DFT results

O4 Sr1 Y2 in Pnma by r2SCAN+U ΔSCF, scaled to measurement → estimated energy of the first Ce³⁺ 4f–5d absorption band 2.57 eV
Ba4Au7ScF32 in P1 by DFT-HSE06 → calculated minimum direct energy gap 4.44 eV, calculated band gap in the presence of spin-orbit coupling 4.27 eV
B1 Mo2 in Cmcm by DFT-r2SCAN → theoretical density 9.24 g/cm3, energy above the convex hull of competing phases 19 meV per atom, energy of cohesion 6.13 eV per atom, density of states at the Fermi level 0.38 per eV per atom; vs experiment: B1 Mo2 (tetragonal, I4/mcm): density = 9.26 g/cm³
Chevrel-phase NaMo6Se8(11-20) surface by DFT-r2SCAN → surface energy σ 0.40 J/m2
FeSi-type RuSi in P213 by a fit to the RPA's screening (on r2SCAN's bands) → range-separation parameter μ 1.51 Å⁻¹
Ge4 O10 Ti1 in P-1 by DFT-HSE06 → calculated Eg 3.73 eV
Sc17TiB36 in R-3m by DFT-r2SCAN → ΔEf -0.91 eV per atom
Sc4TaN5 in Immm by DFT-r2SCAN → elongation of the equilibrium crystal habit 1.01, particle flatness (Wulff model) 1.01, mean specific surface energy of the Wulff polyhedron 1.447 J/m2, energy of formation of a 5 nm nanocrystal -1.879 eV per atom, equilibrium morphology sphericity 0.81
Ba3 O6 W1 in Fm-3m by DFT-r2SCAN → theoretical density 6.62 g/cm3, energy above the convex hull of competing phases 106 meV per atom, energy of cohesion 5.93 eV per atom
As4 Sr3 in Fdd2 by DD-r2SCANH with spin-orbit coupling → calculated Eg 1.26 eV
SrLaInO4 in Pca21, (100) surface by DFT-r2SCAN → surface energy σ 0.87 J/m2
ordered CuIn0.5Al0.5Te2 in I-4, ruthenium at the copper position by r2SCAN+rVV10, against HSE06's band edges → donor ionisation energy (EC − ED) 1.16 eV, defect acceptor level above the valence band edge 1.49 eV, deepest defect level measured from the nearest band edge 0.39 eV, photon energy ħω_max at the maximum of the defect emission band 1.03 eV, classical barrier for nonradiative carrier capture 2.10 eV
ScFeGe in P-62m, (0001) surface, slab: large by DFT-r2SCAN → H adsorption energy (r2SCAN) -1.33 eV
MgMn2O(PO4)2 in Pnma by r2SCAN+U (remark: the magnetic order is undecided) → largest site-resolved magnetic moment 3.43 μB, saturation magnetization 0.58 T, min(E_non-FM) − EFM 0.0 meV per magnetic atom
Ag2 Au3 Ba1 in Cmcm by DFT-r2SCAN → average volume per atom 23.7 Å^3/atom
La2 Mg1 Ni2(211) surface in P4/mbm, nonmagnetic calculation by DFT-r2SCAN → E_vac − EF 2.92 eV